{"formula": "Ni2PdS4", "sg": "#141", "case": "Zn_Ni, site fraction 1/8", "xc": "GGA-PBEsol", "DOS within ~0.4 eV of EF [states/eV per atom]": 0.548}
{"formula": "B2CoLaRu", "sg": "#119", "case": "v_B (q = 0), 25-atom host supercell", "xc": "HSE", "DOS within ~0.4 eV of EF [states/eV per atom]": 0.329}
{"formula": "IrMnPt2", "sg": "#123", "case": "Ni_Ir, site fraction 1/8", "xc": "GGA-PBEsol", "DOS within ~0.4 eV of EF [states/eV per atom]": 0.897, "spin polarization near EF [%]": -1.61, "total magnetic moment per cell [μB]": 0.267, "maximum atom-resolved spin moment [μB]": 3.440}
{"formula": "YNi4As2", "sg": "P42/mnm", "case": "neutral Ni-on-As antisite, 28-atom cell", "xc": "r²SCAN+rVV10", "DOS within ~0.4 eV of EF [states/eV per atom]": 0.820}